Simulation summary

thermal ALD of Ir on Ir(111) from Ir(C2H4)2(acac), then Si2H6, doses: 10 Pa for 2 s then 100 Pa for 10 s, with 5 s purges, acac: acetylacetonate by a mean-field microkinetic model on optB88-vdW//rev-vdW-DF2 (worse than guessing on published processes) (remark: this model missed its lab check; the model has no sink for the precursor's carbon, so any that stays limits growth; no growth of Ir, with solid SiC favoured; that may be false, as this functional puts deposition too far uphill; not yet steady) -> net Ir gain per ALD cycle at a substrate temperature of 100 °C 0.0095 atoms/nm²